First-principles data

According to r2SCAN ΔSCF, a complex of As on the Te site and As on the Te site in zinc-blende CdTe [F-43m] (charge +2, atom: As with 1 As at 2.45 Å and 3 Cd at 2.58 to 2.68 Å, part of the defect) (remark: such values missed their lab check) has an As 3d XPS chemical shift vs. As on the Te site (q = -1) of 1.57 eV, an initial-state component of the As 3d XPS chemical shift, referenced to arsenic substituting for tellurium in the -1 charge state of 1.55 eV and a core-hole screening contribution to the As 3d binding-energy shift with respect to substitutional As_Te with charge -1 of 0.02 eV.